Compound, System, Functional, Remark, Result
reaction C6H6* → cyclo[CCHCHCHCHCH]* + H* on Si-terminated Mo3Si(110) precovered with 17.7 Si per nm², supercell area of 1.35 nm², r2SCAN+rVV10//rev-vdW-DF2, not checked against measurements; the surface itself rearranges; the layer rearranges into a lower form than its reference; the search may have missed a lower arrangement of the layer, reaction energy with each species adsorbed separately -0.38 eV
reaction Al(CH3CH(CH2)CH3)3I* + ZrI3* → Al(CH3CH(CH2)CH3)2I* + Zr(CH3CH(CH2)CH3)I3* on Al-terminated D023-ZrAl3(110), -, r2SCAN+rVV10//rev-vdW-DF2, this method puts whole depositions too far uphill; an adsorbate has partly split, reaction energy with each species adsorbed separately -0.66 eV
"SiO₂ (amorphous, OH coverage 4.1 nm⁻²)", "reaction O-H* + O-Y(OH)2* → (O)2Y(OH)* + H2O (condensation; following O-H* + YCp3 → O-Y(C5H5)2* + CpH and then O-Y(C5H5)2* + H2O → O-Y(C5H5)(OH)* + CpH and then O-Y(C5H5)(OH)* + H2O → O-Y(OH)2* + CpH; the grafted Y is bonded to two O and one OH of the surface), cell area 1.45 nm²", HSE06-D3(BJ)//r2SCAN+rVV10, "not checked against measurements; a surface group had already gained or lost an atom, unlike in the equation; may be largely strain; one patch of a glass that a learned potential made; the starting fragment isn't quite the equation's", energy of reaction including desorption of the gaseous product 0.83 eV; ΔE to the adsorbed products (before desorption) -0.06 eV; gaseous product desorption energy 0.89 eV
*Mo(NH₃)(PF₃)₃ → *Mo(PF₃)₃ + *NH₃ on β-Mo₂N(001) (Mo/N-terminated), -, RPBE//rev-vdW-DF2, this method puts whole depositions too far uphill; the program warned about an electronic state, reaction energy with each species adsorbed separately -0.71 eV
CH₃O(ads) → CH₃(ads) + O(ads) on HfN(100) with mixed Hf/N termination, -, optB88-vdW//rev-vdW-DF2, not checked against measurements, reaction energy with each species adsorbed separately -0.63 eV
reaction ScCp3* → Sc(cyclo[CCHCHCHCH])Cp2* + H* on Sc/Si-terminated ScSi(010) (axes c < a < b), -, RPBE//rev-vdW-DF2, "this method puts whole depositions too far uphill; an adsorbate's ring lies on the surface, and has nearly left its metal", reaction energy with each species adsorbed separately -0.37 eV
the reaction Ta(cyclo[CCHCHCHCH])(Cp)* → Ta(Cp)* + cyclo[CCHCHCHCH]* on N-terminated ε-TaN(10-11), -, RPBE//rev-vdW-DF2, "this method puts whole depositions too far uphill; an adsorbate's ring lies on the surface, and has nearly left its metal", reaction energy with each species adsorbed separately -0.10 eV
"adsorbed AlI₄ → adsorbed AlI₃ + adsorbed I on η2-CuAl(001) with Al/Cu termination, lattice axes labelled so that b < c < a", -, r2SCAN+rVV10//rev-vdW-DF2, this method puts whole depositions too far uphill, reaction energy with each species adsorbed separately -0.15 eV
reaction HN(CH3)2* → N(CH3)2* + H* on Al-terminated γ-TiAl(110) precovered with 17.5 Al per nm², supercell area of 1.37 nm², rev-vdW-DF2, not checked against measurements, reaction energy with each species adsorbed separately -0.38 eV
amorphous Si3N4 with 4.3 F and 4.3 NH per nm², "etch step (*N)3SiF + HF(g) + NH3(g) → (*N)2SiF2 + *NH + NH3(g) (HF breaking the Si-N back bond, with NH3 as the proton's relay), at the Si that starts bonded to F at 1.58, N at 1.73, N at 1.77 and N at 1.80 Å, whose 1.80 Å bond breaks, 1.16 nm² cell", HSE06-D3(BJ)//r2SCAN+rVV10, "not checked against measurements; its edge-sharing tetrahedra may be unusually reactive; one patch of a glass that a learned potential made; one site of one small amorphous model; the surface is metastable, as it has a lower form", reaction energy ΔE_r (free reactants → free products) -1.90 eV; ΔE (separated reactants → adsorbed products) -2.50 eV; desorption energy of the gas-phase product 0.60 eV
reaction H2* + Br* → HBr* + H* on Si-terminated ZrSi2(021) (axes c < a < b), -, r2SCAN+rVV10//rev-vdW-DF2, not checked against measurements, reaction energy with each species adsorbed separately 1.10 eV
bare (111) surface of Cu₂O, "etch step HBr(g) → Br (on 1 Cu) + H (on 1 O), with the surface's Cu-Cu formed, and Cu-Cu parted (HBr splitting its H-Br bond, starting over Cu and O), cell area 1.24 nm²", HSE06-D3(BJ)//r2SCAN+rVV10, "not checked against measurements; the surface is metastable, as it has a lower form", reaction energy ΔE_r (product relative to isolated reactants) -2.31 eV
N₂H₄* → NH₂NH* + H* on Ru(0001) precovered with 1.3 hfac nm⁻², "1.59 nm² cell, hfac: hexafluoroacetylacetonate", RPBE//rev-vdW-DF2, not checked against measurements, reaction energy with each species adsorbed separately -0.35 eV
Langmuir–Hinshelwood step Al(CH₃CH(CH₂)CH₃)3* + RuCl₄* → Al(CH₃CH(CH₂)CH₃)3Cl* + RuCl₃* on the Al-terminated RuAl(100) slab, -, r2SCAN+rVV10//rev-vdW-DF2, this method puts whole depositions too far uphill; a bond is so stretched that an adsorbate may be little more than its pieces, reaction energy with each species adsorbed separately 0.11 eV
dissociation of adsorbed O₃ into adsorbed O₂ and O on Ir(111) at an EtCp precoverage of 1.2 nm⁻², supercell area of 1.61 nm², optB88-vdW//rev-vdW-DF2, not checked against measurements; an adsorbed state may be short-lived; it may split as it lands, reaction energy with each species adsorbed separately -2.04 eV
(2×1)-reconstructed Si₀.₅Ge₀.₅(100) surface with each dimer atom terminated by one chlorine atom, "etch step (*Si)SiCl3 + *Ge-Cl → *Si-*Ge + SiCl4(g), where the two that stay were already bonded before the step (SiCl4 leaving, with a neighbour's Cl; once the site has reacted with 2 HCl), on the Si atom starting with three Si–Cl bonds (2.04, 2.04, 2.04 Å) and one Si–Si bond (2.38 Å), rupture of the 2.38 Å bond, 1.22 nm² per cell", r2SCAN+rVV10, not checked against measurements; includes the strain of a crowded layer; may include the relief of strain in an etched pit; one random arrangement of the alloy, "ΔE (adsorbed products, before desorption) 0.58 eV"
"hydroxylated α-Al2O3(0001), with 15.3 bridging OH per nm²", "reaction O-H* + Al2Cl6 → O-Al2Cl5* + HCl (first ligand exchange), 1.37 nm² cell", r2SCAN+rVV10, not checked against measurements, reaction energy from separated reactants to separated products at the most favorable site found -2.67 eV
"decomposition of surface-bound Rh acetylacetonate, Rh(acac)* → Rh(CH₃C(O)CHC(CH₂)O)* + H*, on Rh(100)", acac: acetylacetonate, optB88-vdW//rev-vdW-DF2, this method puts whole depositions too far uphill, reaction energy with each species adsorbed separately -0.33 eV
the reaction N2H4* → 2 NH2* on Mo(321) precovered with 2.4 (Cp) per nm², 1.67 nm² cell, r2SCAN+rVV10//rev-vdW-DF2, not checked against measurements; the layer rearranges into a lower form than its reference; the layer has a lower arrangement that the search missed, reaction energy with each species adsorbed separately -3.47 eV
SiHI₃* → SiHI₂* + I* on the Ni-terminated (100) surface of δ-Ni₂Si (b < a < c setting) with 2.9 PF₃/nm² preadsorbed, supercell area of 1.05 nm², RPBE//rev-vdW-DF2, "not checked against measurements; the layer rearranges into a higher form than its reference, and a lower one may exist; an adsorbate has partly split; an adsorbed state may be short-lived", reaction energy with each species adsorbed separately -0.92 eV
reaction HfCpCl* → Hf(Cp)* + Cl* on Si-terminated HfSi(210) (axes b < c < a), -, RPBE//rev-vdW-DF2, this method puts whole depositions too far uphill, reaction energy with each species adsorbed separately 0.80 eV
surface reaction SiH₂I₂* → SiH₂I* + I* on silicon-terminated tetragonal MoSi₂(112) precovered with 2.4 (CH₃)₃CN/nm², supercell area of 1.65 nm², rev-vdW-DF2, not checked against measurements, reaction energy with each species adsorbed separately -1.00 eV
GeS₂ glass, "reaction S-S + H2 → S-H + H-S of one molecule with one S-S bond, minimum over the sampled bonds of this type", r2SCAN+rVV10, this method missed its lab check on reaction energies; a learned potential made the glass, energy of the product minus that of the free molecule plus the empty glass -1.18 eV
the reaction N2H4* → NH2NH* + H* on Pt(111), -, RPBE//rev-vdW-DF2, not checked against measurements, reaction energy with each species adsorbed separately 0.37 eV
Al(C₂H₅)* dissociation to Al* + C₂H₅* on the Al-terminated (100) surface of NiAl, -, optB88-vdW//rev-vdW-DF2, this method puts whole depositions too far uphill, reaction energy with each species adsorbed separately -0.28 eV
elementary step Al(N(CH₃)₂)Cl* → N(CH₃)₂* + AlCl* on Ni₂Al₃(10-11) (Al termination), -, RPBE//rev-vdW-DF2, this method puts whole depositions too far uphill, reaction energy with each species adsorbed separately -0.45 eV
fluorine-terminated germanium (110) with one Ge-F bond per top-layer atom, "etch step (*Ge)GeF3 + *Ge-F → *Ge + *Ge + GeF4(g) (GeF4 leaving, with a neighbour's F; once the site has reacted with 2 F2), cell area 1.36 nm²", RPBE//r2SCAN+rVV10, not checked against measurements; the atom is taken from another neighbour than the equation's, "reaction energy (to the separated products, at the best site found) -1.71 eV"
elementary step TiCl₂* + H* → TiCl* + HCl* on Si/Ti-terminated Ti₅Si₃(0001), -, rev-vdW-DF2, this method puts whole depositions too far uphill; the program warned about an electronic state, reaction energy with each species adsorbed separately 3.18 eV
W(C₆H₆)_ads → W_ads + C₆H₆_ads on tungsten (110), -, rev-vdW-DF2, "this method puts whole depositions too far uphill; an adsorbate's ring lies on the surface, and has nearly left its metal", reaction energy with each species adsorbed separately -0.04 eV
Si(111) with one Br bonded to every outermost Si atom, "etch step (*Si)3SiBr + Cl(g) → Si-Cl-Si, with the radical bridging the two atoms whose bond has parted (Cl• breaking the Si-Si back bond), 1.15 nm² supercell", r2SCAN+rVV10, not checked against measurements; its electronic state is in doubt; without the halogen atom's spin-orbit coupling, ΔE from the separated reactants to the product 0.50 eV
reaction Al(Me-amd)(C2H5)* → Al(Me-amd)* + C2H5* on Al/Cu-terminated θ-CuAl2(101), "Me-amd: N,N'-dimethylacetamidinate", optB88-vdW//rev-vdW-DF2, this method puts whole depositions too far uphill, reaction energy with each species adsorbed separately 0.26 eV
4H-SiC(0001) with one OH on each top Si atom, "reaction O-H* + WF6 → O-WF5* + HF (first ligand exchange), 0.98 nm² supercell", r2SCAN+rVV10, not checked against measurements; on the hexagonally stacked one of this polytype's two terraces, "net reaction energy including product desorption, from separated reactants to separated products 0.11 eV; ΔE_rxn from the separated reactants to the adsorbed products, prior to desorption -0.22 eV; product desorption energy 0.33 eV"